PBEsol+DMFT gives Ba2NiO2F2 in I4/mmm a maximum long-time d-shell magnetic moment in the paramagnetic phase of 1.840 Bohr magnetons and a largest instantaneous d-electron local moment of 1.885 Bohr magnetons. LDA predicts that ZrVSnS₆ in P3m1 has a total magnetic moment per atom of 0.1 Bohr magnetons per atom. PBE0-1/3 predicts that In₂Al₅N₆As in R3m (remark: doubtful: the gap is so narrow that the bands may be crossed or inverted) has a calculated band-gap energy of 0.1 eV. PBEsol gives zircon-type ScVO4 in I41/amd (-2.4% uniaxial strain along [001]) a photon energy at which the absorption coefficient reaches 10 μm⁻¹ of 3.590 eV, a reflectance (589 nm) of 19.25 %, a refractive index at 589 nm of 2.563, an absorption index k at 589 nm of 0.000, a refractive index at 193 nm of 2.622 and an absorption index k at 193 nm of 1.720. r2SCAN predicts that K2BaCd2Te4 in C2/m has a ΔHf of -1.2 eV/atom. MACE-MPA-0 (machine-learned potential) predicts that YNbSe4 in C2/c (+2.25% biaxial strain in the (100) plane) has a cell volume per atom of 26 Å3/atom. r2SCAN predicts that SrCuTeO6 in P-31c has a ΔHf of -1.4 eV/atom. HSE06+D3(BJ) gives P8Se11O in P1 a calculated band-gap energy of 2.6 eV. HSE03 predicts that C₁₂H₃₂N₂Se₉ in C2 has a calculated minimum direct band gap of 2.307 eV. LAK predicts that Sr3Pb2O7 in I4/mmm has an electron effective mass of 0.31 m_0. PBEsol predicts that TiFeN in P4/nmm (spins parallel) has a mean density of states in a window of roughly ±0.4 eV centred on EF of 0.657 states/eV per atom, a DOS spin polarization near EF of 4.60 % and a maximum site-projected spin moment of 2.028 Bohr magnetons. r2SCAN+D3(BJ) gives SrMgBi₄O₈ in Cm a ΔHf of -1.8 eV/atom.